Calculated properties

1. tungsten(110) surface, thickness t = 13.4 Å: PBE (remark: doubtful: it includes the strain energy of another functional's geometry) surface formation energy 3.20 J m⁻²; vs experimental value: W (bcc, Im-3m): mean surface energy = 2.8 J/m²
2. ordered Zr0.5Ti0.5O2(001) surface (#88), thickness t = 5.2 Å: PBE (remark: doubtful: it includes the strain energy of another functional's geometry) surface formation energy 0.72 J m⁻²
3. Tl2VCS (P-6m2), (11-20) surface, 6.8 Å film: r2SCAN+rVV10 (remark: doubtful: it includes the strain energy of another functional's geometry) surface formation energy 0.49 J m⁻²
4. ordered InP0.8Sb0.2(100) surface (#119), thickness t = 8.5 Å: optB88-vdW (remark: doubtful: it includes the strain energy of another functional's geometry) surface formation energy 0.64 J m⁻²
5. LiNa2Ni3O6(001) surface (#2), thickness t = 6.2 Å: PBEsol surface formation energy 0.50 J m⁻²
6. ordered PbS0.5Se0.5(100) surface (#129), thickness t = 8.5 Å: PET-OMat-S (machine-learned potential) surface formation energy 0.22 J m⁻²
7. rock-salt zirconium nitride(110) surface (#225), thickness t = 9.7 Å: PET-OMat-S (machine-learned potential) surface formation energy 2.25 J m⁻²
8. L10 CoPt(110) surface, thickness t = 11.3 Å: MEAM (force field) surface formation energy 2.38 J m⁻²
9. silicon-II(110) surface, thickness t = 16.9 Å: SCC-DFTB (tight binding) surface formation energy 1.09 J m⁻²; vs experimental value: Si (Fd-3m): surface energy = 1.81 J/m² (single crystal, (110) face, double cantilever beam)
10. Mg5O6Zn(10-10) surface (#157), thickness t = 9.9 Å: rigid-ion Morse (force field) surface formation energy 1.28 J m⁻²
11. AlZr(11-20) surface (#187), thickness t = 7.7 Å: SevenNet-0 (machine-learned potential) surface formation energy 1.49 J m⁻²
12. potassium yttrium tetrafluoride(11-20) surface (#166), thickness t = 4.0 Å: PBE surface formation energy 0.24 J m⁻²
13. Ti2NCl (P-6m2), (11-20) surface, 6.0 Å film: PBE surface formation energy 0.94 J m⁻²
14. Si3C (R3m), (11-20) surface, 6.6 Å film: r²SCAN surface formation energy 1.09 J m⁻²
15. N2Ti3(0001) surface (#167), thickness t = 9.5 Å: WC (remark: doubtful: it includes the strain energy of another functional's geometry) surface formation energy 3.22 J m⁻²
16. 4H-copper(0001) surface (#194), thickness t = 10.5 Å: EAM (force field) surface formation energy 1.17 J m⁻²; vs experimental value: Cu (Fm-3m): mean surface energy = 1.65 J/m² (solid-vapour)